Calculated properties

[r2SCAN] SrOs2P2 (No. 139): shear modulus = 52.1 GPa, Young's modulus = 134 GPa, Poisson ratio = 0.28, density = 9.41 g/cm³, hydrostatic bulk modulus = 86.6 GPa, universal anisotropy index = 2.8
[r2SCAN] Ba2SmCu3O7 (Pmmm): shear modulus = 64.9 GPa, Young's modulus = 166 GPa, Poisson ratio = 0.28, density = 6.91 g/cm³, hydrostatic bulk modulus = 122 GPa, universal anisotropy index = 0.37
[r2SCAN] Ca3AuSn2 (No. 123): shear modulus = 25.7 GPa, Young's modulus = 65.3 GPa, Poisson ratio = 0.27, density = 5.80 g/cm³, hydrostatic bulk modulus = 46.9 GPa, universal anisotropy index = 0.10
[r²SCAN+rVV10] C4H10CdN6OS2 (P2/c): shear modulus = 7.1 GPa, Young's modulus = 18.8 GPa, Poisson ratio = 0.32, density = 2.07 g/cm³, hydrostatic bulk modulus = 15.8 GPa, universal anisotropy index = 1.1
[r2SCAN] Tm4Ni2InGe4 (No. 12): shear modulus = 63.8 GPa, Young's modulus = 158 GPa, Poisson ratio = 0.24, density = 9.54 g/cm³, hydrostatic bulk modulus = 101 GPa, universal anisotropy index = 0.22
[r2SCAN] CaCuZn2 (Cmcm): shear modulus = 26.5 GPa, Young's modulus = 67.2 GPa, Poisson ratio = 0.27, density = 5.28 g/cm³, hydrostatic bulk modulus = 44.6 GPa, universal anisotropy index = 1.1
[r2SCAN] TiTaB4 (Immm): shear modulus = 252 GPa, Young's modulus = 587 GPa, Poisson ratio = 0.16, density = 8.54 g/cm³, hydrostatic bulk modulus = 289 GPa, universal anisotropy index = 0.15
[r2SCAN] Ta4InAlC2 (No. 187): shear modulus = 119 GPa, Young's modulus = 297 GPa, Poisson ratio = 0.25, density = 12.4 g/cm³, hydrostatic bulk modulus = 199 GPa, universal anisotropy index = 0.11
[r2SCAN] Mn5Sb (Cmmm): shear modulus = 51.1 GPa, Young's modulus = 122 GPa, Poisson ratio = 0.20, density = 6.97 g/cm³, hydrostatic bulk modulus = 66.2 GPa, universal anisotropy index = 0.53
[r2SCAN] SrLaPt2As2 (No. 164): shear modulus = 40.1 GPa, Young's modulus = 105 GPa, Poisson ratio = 0.31, density = 9.17 g/cm³, hydrostatic bulk modulus = 86.8 GPa, universal anisotropy index = 0.47
[r2SCAN] Y8PSe3S4 (R-3m): shear modulus = 48.6 GPa, Young's modulus = 124 GPa, Poisson ratio = 0.27, density = 5.13 g/cm³, hydrostatic bulk modulus = 89.6 GPa, universal anisotropy index = 1.7
[r2SCAN] Ca2MoO5 (C2): shear modulus = 31.0 GPa, Young's modulus = 82.4 GPa, Poisson ratio = 0.33, density = 3.54 g/cm³, hydrostatic bulk modulus = 77.5 GPa, universal anisotropy index = 1.4
[r2SCAN] Ca2BiInO6 (R-3): shear modulus = 59.3 GPa, Young's modulus = 153 GPa, Poisson ratio = 0.29, density = 6.10 g/cm³, hydrostatic bulk modulus = 118 GPa, universal anisotropy index = 0.22
[r²SCAN+rVV10] La4AuSe2S (No. 10): shear modulus = 30.1 GPa, Young's modulus = 79.3 GPa, Poisson ratio = 0.32, density = 7.00 g/cm³, hydrostatic bulk modulus = 72.1 GPa, universal anisotropy index = 1.3
[r2SCAN] SrRh3B2 (P6/mmm): shear modulus = 107 GPa, Young's modulus = 272 GPa, Poisson ratio = 0.27, density = 8.58 g/cm³, hydrostatic bulk modulus = 197 GPa, universal anisotropy index = 0.12
[r²SCAN+rVV10] Sr5Sn2P6 (No. 55): shear modulus = 30.3 GPa, Young's modulus = 75.7 GPa, Poisson ratio = 0.25, density = 4.11 g/cm³, hydrostatic bulk modulus = 50.1 GPa, universal anisotropy index = 0.31